Computed values

We ran r2SCAN on zinc impurity at the (11-22)[1-100] symmetric tilt boundary in hexagonal close-packed ruthenium (substitutional at the most compressed Ru site, one solute per 0.95 nm²) (remark: this method missed its lab check) and found that its dopant or impurity segregation energy, bulk Ru substitutional site as zero (negative if trapped) is -0.18 eV.